DFT results

Calculations on the (2-1-14) facet of murchisite (Cr5S6) (P-31c) with DFT (r2SCAN) yield a surface energy per unit area of 0.66 J/m2. With DFT (r2SCAN), we obtain for the Sc2S3 (001) surface (Fddd) a surface energy per unit area of 0.59 J/m2. With DFT (r2SCAN), we obtain for the FeZn (110) surface (P4/mmm) a surface energy per unit area of 1.84 J/m2. Calculations on the ZrTa2C2 (105) surface (Immm) with DFT (r2SCAN) yield a surface energy per unit area of 2.51 J/m2. With r2SCAN+rVV10, we obtain for the Sr3Sb2Te2S4 (0001) surface (R-3m) a surface energy per unit area of 0.15 J/m2. Calculations on the (110) surface of ZnTe (F-43m) with DFT (r2SCAN) yield a surface energy per unit area of 0.32 J/m2. As measured, it has a surface energy of 0.56 J/m² ((110) face, fracture energy, fracture experiments). With DFT (r2SCAN), we obtain for the B2 PdBe (210) surface a surface energy per unit area of 1.91 J/m2. Calculations on the Fe6CoSi (112) surface (P4/mmm) with DFT (r2SCAN) yield a surface energy per unit area of 2.37 J/m2. Calculations on the (101) surface of Mg5Ga6 (Cmmm) with DFT (r2SCAN) yield a surface energy per unit area of 0.76 J/m2. With DFT (r2SCAN), we obtain for the (011) surface of Al5O6(BO3) (Cmc21) (remark: may be polar) a surface energy per unit area of 1.64 J/m2. With r2SCAN+rVV10, we obtain for the Cu2CdGeTeSe3 (10-1) surface (Cm) (remark: may be polar) a surface energy per unit area of 0.56 J/m2. With DFT (r2SCAN), we obtain for the (112) surface of VFe2AlB4 (Pmmm) a surface energy per unit area of 2.45 J/m2. Calculations on the N2S3O (130) surface (Cc) with r2SCAN+rVV10 (remark: perhaps lowered by a distortion) yield a surface energy per unit area of 0.21 J/m2. Calculations on the (100) surface of TaCo4Ga3 (I4/mmm) with DFT (r2SCAN) yield a surface energy per unit area of 1.96 J/m2. Calculations on the Ba2GeTe2S2 (011) surface (P21/m) with r2SCAN+rVV10 yield a surface energy per unit area of 0.41 J/m2. Calculations on the Li2BaMg2Ge2 (01-15) surface (R-3m) with r2SCAN+rVV10 yield a surface energy per unit area of 0.81 J/m2. Calculations on the YRh3 (10-11) surface (P63/mmc) with DFT (r2SCAN) yield a surface energy per unit area of 2.02 J/m2. With r2SCAN+rVV10, we obtain for the Y3ScO6 (21-31) surface (R-3) a surface energy per unit area of 1.55 J/m2. With DFT (r2SCAN), we obtain for the CaAs2P (10-1) surface (P-1) a surface energy per unit area of 0.67 J/m2. Calculations on the Sc6Sn2O (10-10) surface (P-3m1) with DFT (r2SCAN) yield a surface energy per unit area of 1.12 J/m2. With r2SCAN+rVV10, we obtain for the CdSnP2 chalcopyrite (101) surface a surface energy per unit area of 0.82 J/m2. Calculations on the La3Ni2B2N3 (110) surface (I4/mmm) (non-spin-polarized) with DFT (r2SCAN) yield a surface energy per unit area of 1.07 J/m2. Calculations on the (001) surface of Li4FeSbO6 (C2) with r2SCAN+U yield a surface energy per unit area of 0.92 J/m2. With r2SCAN+U, we obtain for the (001) facet of SrCuO2(O2) (P-1) a surface energy per unit area of 0.39 J/m2. With DFT (r2SCAN), we obtain for the SrCaYBiO6 (100) surface (P21) a surface energy per unit area of 1.15 J/m2. With r2SCAN+rVV10, we obtain for the AgInGeS4 (301) surface (I-4) a surface energy per unit area of 0.58 J/m2. With DFT (PBEsol), we obtain for the CaCu4In (311) surface (F-43m) a surface energy per unit area of 1.29 J/m2. Calculations on the ordered BeSn0.5Ge0.5P2 (100) surface (I-4) with DFT (r2SCAN) yield a surface energy per unit area of 1.13 J/m2. Calculations on the Bi2In2Te5 (0001) surface (P-3m1) with r2SCAN+rVV10 yield a surface energy per unit area of 0.17 J/m2. Calculations on the Cd3BeS4 (230) surface (Pmn21) with r2SCAN+rVV10 yield a surface energy per unit area of 0.57 J/m2. With DFT (r2SCAN), we obtain for the LiSn4Se8 (311) surface (F-43m) a surface energy per unit area of 0.23 J/m2. With DFT (r2SCAN), we obtain for the (110) surface of TiFe2B4 (Immm) a surface energy per unit area of 2.43 J/m2.